| compound | case | functional | remark | average effective coordination number (ECN) of neodymium atoms | average bond length d_avg at the Nd site [Å] | avg. Nd partial charge (Bader) [e] | distance between the two closest Nd atoms [Å] | distance from the O vacancy to the nearest Nd atom [Å] | average change in bond vectors far from the dopants [Å] |
|---|---|---|---|---|---|---|---|---|---|
| freestanding ZrO2 membrane with (-111) faces and 6 cation layers, derived from the monoclinic P21/c polymorph | bare, doped with 2 Nd for Zr and 1 O vacancy per 44 Å² cell, dopants in the middle layers | r2SCAN+rVV10 | not checked against measurements | 7.3 | 2.391 | 2.17 | 3.81 | 1.95 | 0.12 |